First-principles data

We ran vdW-DF-cx on YAl2 (P63/mmc) (remark: doubtful: the average over energy may be far from the value at the Fermi level itself, and can even change the other way) and found that its D(E) averaged from about 0.4 eV below to about 0.4 eV above E_F is 0.574 states/eV per atom.
When the tantalum nitride Ta₄N₃ (I4/mmm) (+1.6% [001] uniaxial strain) is calculated with DFT-PBEsol, the atomic volume is 11.7 Å³/atom.
When the molybdenum nitride MoN₂ (P6₃/mmc) (under 15 GPa pressure) is calculated with hybrid DFT (HSE06), the computed band gap E_g is 1.75 eV.
When ordered LiGaSe₁.₅S₀.₅ (C2) is calculated with hybrid DFT (HSE06), the computed band gap E_g is 3.39 eV.
When the barium yttrium copper germanide BaYCu₂Ge₂ (P3̄m1) is calculated with MS2 (remark: doubtful: it includes the strain energy of another functional's geometry), the ΔH_f is -0.57 eV per atom.
We ran PET-OMAD-S (machine-learned potential) on Ti₂Cr intermetallic (Cmcm) (under 4 GPa pressure) and found that its atomic volume is 14.1 Å³/atom.
When Al5P2AsN2 (I-4m2) is calculated with HISS, the lowest Γ-point phonon frequency excluding acoustic modes (imaginary reported as negative) is 90.49 1/cm.
When the indium aluminum nitride In₆AlN₇ (R3m) is calculated with PET-OMat-S (machine-learned potential) (remark: without LO-TO splitting), the highest optical phonon frequency at Γ is 713 1/cm.